We ran r2SCAN+rVV10 on the reaction Si-O + HCl → Si-Cl + H-O of one molecule with one Si-O bond in porous carbon-doped oxide (SiCOH) with a methyl-to-silicon ratio of 2:3 (Si27C18O45H54 supercell) (at one 1.63 Å bond picked for a low transition state, with the attacked Si bonded to 3 O and 1 C, and the leaving O to 2 Si at an angle of 144° to the bond) (remark: the glass is a bond-switching model) and found that its calculated gap of the cell at Γ (before the molecule comes) is 6.33 eV, its calculated gap of the cell at Γ (with the molecule beside it, before it reacts) is 6.22 eV, its calculated gap of the cell at Γ (at the transition state) is 5.75 eV and its calculated gap of the cell at Γ (in the product) is 6.25 eV. We ran PBE0-D3(BJ) on r2SCAN+rVV10 geometries on the reaction Si-N + HBr → Si-Br + H-N of one molecule with one Si-N bond in a-SiN:H with 20 at.% H (Si44N62H26 model) (at one 1.74 Å bond picked as typical, with the attacked Si bonded to 4 N, and the leaving N to 3 Si at angles of 116° and 126° to the bond) (remark: the glass is a bond-switching model; the molecule splits at another bond first) and found that its calculated gap of the cell at Γ (in the product) is 6.03 eV.